DFT results

bilayer WSi₂N₄ with parallel layers, slid halfway from AbBcBbA BcCaCcB toward AbBcBbA CaAbAaC stacking, out-of-plane pressure of 8 GPa, stacking labeled bottom to top, anions in uppercase by r2SCAN+rVV10 (remark: not checked against measurements) → energy (enthalpy) relative to AbBcBbA BcCaCcB stacking 38.82 meV per unit cell, vdW gap d_vdW (atomic plane to atomic plane) 2.669 Å